vdW-DF3-opt2 predicts that TaO₂F (space group Imma, orthorhombic) has a theoretical band gap of 2.57 eV. In the lab, TaO2F (Pm-3m) shows an optical gap of 4.1 eV (powder, diffuse reflectance).
HSE gives the (100) SrCuCrAs₂ surface (space group I4̄m2, tetragonal) (thickness t = 4.0 Å) (remark: doubtful) a theoretical band gap of 0.50 eV.